Simulation summary

According to binary-encounter-Bethe (BEB) theory on Hartree-Fock orbitals with an ωB97M-V threshold, gaseous GeCl2(PH3) (name: dichloro(phosphine)germanium) (remark: not checked against measurements) has a total electron-impact ionization cross section at 10 eV of 0.163 Å², a total electron-impact ionization cross section at 12 eV of 0.741 Å², a total electron-impact ionization cross section at 15 eV of 2.76 Å², a total electron-impact ionization cross section at 20 eV of 6.37 Å², a total electron-impact ionization cross section at 30 eV of 11.0 Å² and a total electron-impact ionization cross section at 50 eV of 14.2 Å².

At the binary-encounter-Bethe (BEB) theory on Hartree-Fock orbitals with an ωB97M-V threshold level, gaseous AlCl2(NHtBu) (name: (tert-butylamido)dichloroaluminium) (remark: not checked against measurements) shows a total electron-impact ionization cross section at 10 eV of 0.106 Å², a total electron-impact ionization cross section at 12 eV of 0.392 Å², a total electron-impact ionization cross section at 15 eV of 2.04 Å², a total electron-impact ionization cross section at 20 eV of 6.86 Å², a total electron-impact ionization cross section at 30 eV of 13.8 Å² and a total electron-impact ionization cross section at 50 eV of 19.7 Å².

At the binary-encounter-Bethe (BEB) theory on Hartree-Fock orbitals with an ωB97M-V threshold level, gaseous InBr3(NCMe) (name: (acetonitrile)tribromoindium) (remark: not checked against measurements) shows a total electron-impact ionization cross section at 10 eV of 0.0393 Å², a total electron-impact ionization cross section at 12 eV of 1.54 Å², a total electron-impact ionization cross section at 15 eV of 4.94 Å², a total electron-impact ionization cross section at 20 eV of 9.99 Å², a total electron-impact ionization cross section at 30 eV of 16.3 Å² and a total electron-impact ionization cross section at 50 eV of 21.1 Å².

At the binary-encounter-Bethe (BEB) theory on Hartree-Fock orbitals with an ωB97M-V threshold level, gaseous Si(OH)(OtBu)3 (name: tris(tert-butoxy)(hydroxy)silane) (remark: not checked against measurements) shows a total electron-impact ionization cross section at 10 eV of 0.0259 Å², a total electron-impact ionization cross section at 12 eV of 0.266 Å², a total electron-impact ionization cross section at 15 eV of 2.39 Å², a total electron-impact ionization cross section at 20 eV of 10.3 Å², a total electron-impact ionization cross section at 30 eV of 23.3 Å² and a total electron-impact ionization cross section at 50 eV of 35.2 Å².

At the binary-encounter-Bethe (BEB) theory on Hartree-Fock orbitals with an ωB97M-V threshold level, gaseous AlMe2(vinyl) (name: dimethyl(vinyl)aluminium) (remark: not checked against measurements) shows a total electron-impact ionization cross section at 10 eV of 0.0338 Å², a total electron-impact ionization cross section at 12 eV of 0.657 Å², a total electron-impact ionization cross section at 15 eV of 2.07 Å², a total electron-impact ionization cross section at 20 eV of 5.42 Å², a total electron-impact ionization cross section at 30 eV of 9.96 Å² and a total electron-impact ionization cross section at 50 eV of 13.4 Å².

At the binary-encounter-Bethe (BEB) theory on Hartree-Fock orbitals with an ωB97M-V threshold level, gaseous Ir(OMe)3 (name: trimethoxoiridium) (remark: not checked against measurements; Hartree-Fock's electronic state may differ from DFT's) shows a total electron-impact ionization cross section at 10 eV of 0.318 Å², a total electron-impact ionization cross section at 12 eV of 0.815 Å², a total electron-impact ionization cross section at 15 eV of 2.23 Å², a total electron-impact ionization cross section at 20 eV of 5.50 Å², a total electron-impact ionization cross section at 30 eV of 11.2 Å² and a total electron-impact ionization cross section at 50 eV of 16.4 Å².

At the binary-encounter-Bethe (BEB) theory on Hartree-Fock orbitals with an ωB97M-V threshold level, gaseous PdOBr (name: bromooxopalladium) (remark: not checked against measurements; its ionization threshold is unsure; Hartree-Fock's electronic state may differ from DFT's) shows a total electron-impact ionization cross section at 10 eV of 0.00829 Å², a total electron-impact ionization cross section at 12 eV of 0.784 Å², a total electron-impact ionization cross section at 15 eV of 2.17 Å², a total electron-impact ionization cross section at 20 eV of 4.44 Å², a total electron-impact ionization cross section at 30 eV of 7.37 Å² and a total electron-impact ionization cross section at 50 eV of 9.66 Å².

According to binary-encounter-Bethe (BEB) theory on Hartree-Fock orbitals with an ωB97M-V threshold, gaseous CFCl2I (name: dichlorofluoroiodomethane) (remark: not checked against measurements) has a total electron-impact ionization cross section at 10 eV of 0.00469 Å², a total electron-impact ionization cross section at 12 eV of 0.587 Å², a total electron-impact ionization cross section at 15 eV of 2.14 Å², a total electron-impact ionization cross section at 20 eV of 5.03 Å², a total electron-impact ionization cross section at 30 eV of 9.05 Å² and a total electron-impact ionization cross section at 50 eV of 12.3 Å².

According to binary-encounter-Bethe (BEB) theory on Hartree-Fock orbitals with an ωB97M-V threshold, gaseous AsCl2(NEtMe) (name: dichloro(ethylmethylamino)arsine) (remark: not checked against measurements) has a total electron-impact ionization cross section at 10 eV of 0.136 Å², a total electron-impact ionization cross section at 12 eV of 0.614 Å², a total electron-impact ionization cross section at 15 eV of 2.42 Å², a total electron-impact ionization cross section at 20 eV of 6.78 Å², a total electron-impact ionization cross section at 30 eV of 13.1 Å² and a total electron-impact ionization cross section at 50 eV of 18.4 Å².

According to binary-encounter-Bethe (BEB) theory on Hartree-Fock orbitals with an ωB97M-V threshold, gaseous TeCl(NMe2) (name: chloro(dimethylamido)tellurium) (remark: not checked against measurements) has a total electron-impact ionization cross section at 10 eV of 0.513 Å², a total electron-impact ionization cross section at 12 eV of 1.28 Å², a total electron-impact ionization cross section at 15 eV of 3.05 Å², a total electron-impact ionization cross section at 20 eV of 6.49 Å², a total electron-impact ionization cross section at 30 eV of 11.3 Å² and a total electron-impact ionization cross section at 50 eV of 14.9 Å².

According to binary-encounter-Bethe (BEB) theory on Hartree-Fock orbitals with an ωB97M-V threshold, gaseous FeF(CO)4 (name: tetracarbonylfluoroiron) (remark: not checked against measurements; its ionization threshold is unsure; Hartree-Fock's electronic state may differ from DFT's) has a total electron-impact ionization cross section at 10 eV of 0.139 Å², a total electron-impact ionization cross section at 12 eV of 0.285 Å², a total electron-impact ionization cross section at 15 eV of 0.579 Å², a total electron-impact ionization cross section at 20 eV of 1.93 Å², a total electron-impact ionization cross section at 30 eV of 5.99 Å² and a total electron-impact ionization cross section at 50 eV of 10.5 Å².

According to binary-encounter-Bethe (BEB) theory on Hartree-Fock orbitals with an ωB97M-V threshold, gaseous RhMe2 (name: dimethylrhodium) (remark: not checked against measurements; Hartree-Fock's electronic state may differ from DFT's) has a total electron-impact ionization cross section at 10 eV of 0.230 Å², a total electron-impact ionization cross section at 12 eV of 0.809 Å², a total electron-impact ionization cross section at 15 eV of 2.22 Å², a total electron-impact ionization cross section at 20 eV of 5.05 Å², a total electron-impact ionization cross section at 30 eV of 8.73 Å² and a total electron-impact ionization cross section at 50 eV of 11.6 Å².

At the binary-encounter-Bethe (BEB) theory on Hartree-Fock orbitals with an ωB97M-V threshold level, gaseous SeH(NH2) (name: amidohydridoselenium) (remark: not checked against measurements) shows a total electron-impact ionization cross section at 10 eV of 0.157 Å², a total electron-impact ionization cross section at 12 eV of 0.657 Å², a total electron-impact ionization cross section at 15 eV of 1.66 Å², a total electron-impact ionization cross section at 20 eV of 3.24 Å², a total electron-impact ionization cross section at 30 eV of 5.35 Å² and a total electron-impact ionization cross section at 50 eV of 6.90 Å².

According to binary-encounter-Bethe (BEB) theory on Hartree-Fock orbitals with an ωB97M-V threshold, gaseous SiH2I2 (name: diiodosilane) (remark: not checked against measurements) has a total electron-impact ionization cross section at 10 eV of 0.0919 Å², a total electron-impact ionization cross section at 12 eV of 1.29 Å², a total electron-impact ionization cross section at 15 eV of 3.83 Å², a total electron-impact ionization cross section at 20 eV of 7.55 Å², a total electron-impact ionization cross section at 30 eV of 11.7 Å² and a total electron-impact ionization cross section at 50 eV of 14.1 Å².

According to binary-encounter-Bethe (BEB) theory on Hartree-Fock orbitals with an ωB97M-V threshold, gaseous InCl2(SMe) (name: dichloro(methanethiolato)indium) (remark: not checked against measurements) has a total electron-impact ionization cross section at 10 eV of 0.0563 Å², a total electron-impact ionization cross section at 12 eV of 0.509 Å², a total electron-impact ionization cross section at 15 eV of 2.37 Å², a total electron-impact ionization cross section at 20 eV of 6.15 Å², a total electron-impact ionization cross section at 30 eV of 11.0 Å² and a total electron-impact ionization cross section at 50 eV of 15.1 Å².

At the binary-encounter-Bethe (BEB) theory on Hartree-Fock orbitals with an ωB97M-V threshold level, gaseous As4 (name: tetraarsenic) (remark: not checked against measurements) shows a total electron-impact ionization cross section at 10 eV of 0.796 Å², a total electron-impact ionization cross section at 12 eV of 3.26 Å², a total electron-impact ionization cross section at 15 eV of 6.70 Å², a total electron-impact ionization cross section at 20 eV of 10.6 Å², a total electron-impact ionization cross section at 30 eV of 15.0 Å² and a total electron-impact ionization cross section at 50 eV of 16.9 Å².

According to binary-encounter-Bethe (BEB) theory on Hartree-Fock orbitals with an ωB97M-V threshold, gaseous PH2(SiMe3) (name: (trimethylsilyl)phosphine) (remark: not checked against measurements) has a total electron-impact ionization cross section at 10 eV of 0.211 Å², a total electron-impact ionization cross section at 12 eV of 0.774 Å², a total electron-impact ionization cross section at 15 eV of 2.40 Å², a total electron-impact ionization cross section at 20 eV of 6.39 Å², a total electron-impact ionization cross section at 30 eV of 11.8 Å² and a total electron-impact ionization cross section at 50 eV of 15.8 Å².

At the binary-encounter-Bethe (BEB) theory on Hartree-Fock orbitals with an ωB97M-V threshold level, gaseous cyclopentanone (remark: not checked against measurements) shows a total electron-impact ionization cross section at 10 eV of 0.0752 Å², a total electron-impact ionization cross section at 12 eV of 0.301 Å², a total electron-impact ionization cross section at 15 eV of 1.04 Å², a total electron-impact ionization cross section at 20 eV of 3.44 Å², a total electron-impact ionization cross section at 30 eV of 7.60 Å² and a total electron-impact ionization cross section at 50 eV of 11.4 Å².

At the binary-encounter-Bethe (BEB) theory on Hartree-Fock orbitals with an ωB97M-V threshold level, gaseous AsMe2(iPr) (name: isopropyldimethylarsine) (remark: not checked against measurements) shows a total electron-impact ionization cross section at 10 eV of 0.444 Å², a total electron-impact ionization cross section at 12 eV of 1.13 Å², a total electron-impact ionization cross section at 15 eV of 2.73 Å², a total electron-impact ionization cross section at 20 eV of 6.80 Å², a total electron-impact ionization cross section at 30 eV of 12.7 Å² and a total electron-impact ionization cross section at 50 eV of 17.3 Å².

At the binary-encounter-Bethe (BEB) theory on Hartree-Fock orbitals with an ωB97M-V threshold level, gaseous GaCl2(NMe2) (name: dichloro(dimethylamido)gallium) (remark: not checked against measurements) shows a total electron-impact ionization cross section at 10 eV of 0.180 Å², a total electron-impact ionization cross section at 12 eV of 0.487 Å², a total electron-impact ionization cross section at 15 eV of 1.86 Å², a total electron-impact ionization cross section at 20 eV of 5.43 Å², a total electron-impact ionization cross section at 30 eV of 10.6 Å² and a total electron-impact ionization cross section at 50 eV of 15.0 Å².

According to binary-encounter-Bethe (BEB) theory on Hartree-Fock orbitals with an ωB97M-V threshold, gaseous CFBrI (name: bromofluoroiodomethyl radical) (remark: not checked against measurements) has a total electron-impact ionization cross section at 10 eV of 0.169 Å², a total electron-impact ionization cross section at 12 eV of 0.736 Å², a total electron-impact ionization cross section at 15 eV of 2.38 Å², a total electron-impact ionization cross section at 20 eV of 4.89 Å², a total electron-impact ionization cross section at 30 eV of 8.17 Å² and a total electron-impact ionization cross section at 50 eV of 10.6 Å².

According to binary-encounter-Bethe (BEB) theory on Hartree-Fock orbitals with an ωB97M-V threshold, gaseous MoOCl(NH2) (name: amidochlorooxomolybdenum) (remark: not checked against measurements; Hartree-Fock's electronic state may differ from DFT's; a ground state's spin is unsure) has a total electron-impact ionization cross section at 10 eV of 0.106 Å², a total electron-impact ionization cross section at 12 eV of 0.299 Å², a total electron-impact ionization cross section at 15 eV of 1.33 Å², a total electron-impact ionization cross section at 20 eV of 3.73 Å², a total electron-impact ionization cross section at 30 eV of 7.14 Å² and a total electron-impact ionization cross section at 50 eV of 10.1 Å².

According to binary-encounter-Bethe (BEB) theory on Hartree-Fock orbitals with an ωB97M-V threshold, gaseous MnCl(CO)4 (name: tetracarbonylchloromanganese) (remark: not checked against measurements; its ionization threshold is unsure; Hartree-Fock's electronic state may differ from DFT's) has a total electron-impact ionization cross section at 10 eV of 0.128 Å², a total electron-impact ionization cross section at 12 eV of 0.506 Å², a total electron-impact ionization cross section at 15 eV of 1.59 Å², a total electron-impact ionization cross section at 20 eV of 3.70 Å², a total electron-impact ionization cross section at 30 eV of 8.53 Å² and a total electron-impact ionization cross section at 50 eV of 13.5 Å².

At the binary-encounter-Bethe (BEB) theory on Hartree-Fock orbitals with an ωB97M-V threshold level, gaseous AlCl2(SMe) (name: dichloro(methanethiolato)aluminium) (remark: not checked against measurements) shows a total electron-impact ionization cross section at 10 eV of 0.0441 Å², a total electron-impact ionization cross section at 12 eV of 0.466 Å², a total electron-impact ionization cross section at 15 eV of 2.07 Å², a total electron-impact ionization cross section at 20 eV of 5.76 Å², a total electron-impact ionization cross section at 30 eV of 10.6 Å² and a total electron-impact ionization cross section at 50 eV of 14.3 Å².

According to binary-encounter-Bethe (BEB) theory on Hartree-Fock orbitals with an ωB97M-V threshold, gaseous Pd(allyl)F (name: (allyl)fluoropalladium) (remark: not checked against measurements; Hartree-Fock's electronic state may differ from DFT's) has a total electron-impact ionization cross section at 10 eV of 0.0888 Å², a total electron-impact ionization cross section at 12 eV of 0.333 Å², a total electron-impact ionization cross section at 15 eV of 1.28 Å², a total electron-impact ionization cross section at 20 eV of 3.66 Å², a total electron-impact ionization cross section at 30 eV of 7.58 Å² and a total electron-impact ionization cross section at 50 eV of 11.3 Å².

At the binary-encounter-Bethe (BEB) theory on Hartree-Fock orbitals with an ωB97M-V threshold level, gaseous GaH(OH) (name: hydrido(hydroxo)gallium) (remark: not checked against measurements) shows a total electron-impact ionization cross section at 10 eV of 0.210 Å², a total electron-impact ionization cross section at 12 eV of 0.444 Å², a total electron-impact ionization cross section at 15 eV of 0.985 Å², a total electron-impact ionization cross section at 20 eV of 2.09 Å², a total electron-impact ionization cross section at 30 eV of 3.59 Å² and a total electron-impact ionization cross section at 50 eV of 4.87 Å².

According to binary-encounter-Bethe (BEB) theory on Hartree-Fock orbitals with an ωB97M-V threshold, gaseous InH2I (name: dihydridoiodoindium) (remark: not checked against measurements) has a total electron-impact ionization cross section at 10 eV of 0.151 Å², a total electron-impact ionization cross section at 12 eV of 1.17 Å², a total electron-impact ionization cross section at 15 eV of 3.08 Å², a total electron-impact ionization cross section at 20 eV of 5.64 Å², a total electron-impact ionization cross section at 30 eV of 8.37 Å² and a total electron-impact ionization cross section at 50 eV of 10.1 Å².

According to binary-encounter-Bethe (BEB) theory on Hartree-Fock orbitals with an ωB97M-V threshold, gaseous VI3 (name: vanadium triiodide) (remark: not checked against measurements; its ionization threshold is unsure; Hartree-Fock's electronic state may differ from DFT's) has a total electron-impact ionization cross section at 10 eV of 0.153 Å², a total electron-impact ionization cross section at 12 eV of 1.51 Å², a total electron-impact ionization cross section at 15 eV of 5.20 Å², a total electron-impact ionization cross section at 20 eV of 9.97 Å², a total electron-impact ionization cross section at 30 eV of 15.1 Å² and a total electron-impact ionization cross section at 50 eV of 18.0 Å².

At the binary-encounter-Bethe (BEB) theory on Hartree-Fock orbitals with an ωB97M-V threshold level, gaseous AlMe2(SiH3) (name: dimethyl(silyl)aluminium) (remark: not checked against measurements) shows a total electron-impact ionization cross section at 10 eV of 0.189 Å², a total electron-impact ionization cross section at 12 eV of 0.780 Å², a total electron-impact ionization cross section at 15 eV of 2.37 Å², a total electron-impact ionization cross section at 20 eV of 5.95 Å², a total electron-impact ionization cross section at 30 eV of 10.5 Å² and a total electron-impact ionization cross section at 50 eV of 13.5 Å².

According to binary-encounter-Bethe (BEB) theory on Hartree-Fock orbitals with an ωB97M-V threshold, gaseous GeMeF2 (name: difluoro(methyl)germanium) (remark: not checked against measurements) has a total electron-impact ionization cross section at 10 eV of 0.0463 Å², a total electron-impact ionization cross section at 12 eV of 0.214 Å², a total electron-impact ionization cross section at 15 eV of 0.494 Å², a total electron-impact ionization cross section at 20 eV of 1.62 Å², a total electron-impact ionization cross section at 30 eV of 4.00 Å² and a total electron-impact ionization cross section at 50 eV of 6.30 Å².

At the binary-encounter-Bethe (BEB) theory on Hartree-Fock orbitals with an ωB97M-V threshold level, gaseous CoF(NH2) (name: amidofluorocobalt) (remark: not checked against measurements; Hartree-Fock's electronic state may differ from DFT's) shows a total electron-impact ionization cross section at 10 eV of 0.0338 Å², a total electron-impact ionization cross section at 12 eV of 0.237 Å², a total electron-impact ionization cross section at 15 eV of 0.620 Å², a total electron-impact ionization cross section at 20 eV of 1.71 Å², a total electron-impact ionization cross section at 30 eV of 3.55 Å² and a total electron-impact ionization cross section at 50 eV of 5.41 Å².

According to binary-encounter-Bethe (BEB) theory on Hartree-Fock orbitals with an ωB97M-V threshold, gaseous Cu(O2CH) (name: (formato)copper) (remark: not checked against measurements; its ionization threshold is unsure; Hartree-Fock's electronic state may differ from DFT's) has a total electron-impact ionization cross section at 10 eV of 0.0346 Å², a total electron-impact ionization cross section at 12 eV of 0.191 Å², a total electron-impact ionization cross section at 15 eV of 0.764 Å², a total electron-impact ionization cross section at 20 eV of 2.05 Å², a total electron-impact ionization cross section at 30 eV of 4.27 Å² and a total electron-impact ionization cross section at 50 eV of 6.56 Å².